SiAsN (space group P2$_{1}$3, No. 198) by rev-vdW-DF2 (remark: doubtful: it includes the strain energy of another functional's geometry) => ΔE$_{f}$ 0.09 eV per atom
CaSnF6 (space group Fm-3m) by HSE => ΔE$_{f}$ -3.21 eV per atom
La$_{2}$RhNiB$_{2}$N$_{2}$ (space group P$\bar{4}$m2, No. 115) by HSE => ΔE$_{f}$ -1.12 eV per atom
ordered Cd$_{0.2}$Zn$_{0.8}$S$_{0.8}$Se$_{0.2}$ (space group I$\bar{4}$m2, No. 119) by HSE (remark: doubtful: it includes the strain energy of another functional's geometry) => ΔE$_{f}$ -0.90 eV per atom
Y2SbTe (space group R3m) by GGA-PBEsol => ΔE$_{f}$ -1.29 eV per atom
VTe$_{2}$ (space group P6$_{3}$mc, No. 186) by r2SCAN+D3(BJ) => ΔE$_{f}$ -0.42 eV per atom
Cs$_{2}$KAt$_{3}$ (space group P$\bar{3}$m1, No. 164) by DFT-LDA => ΔE$_{f}$ -1.57 eV per atom
ordered Hf$_{0.5}$Zr$_{0.5}$Mo$_{2}$ (space group F$\bar{4}$3m, No. 216) by mBEEF => ΔE$_{f}$ -0.14 eV per atom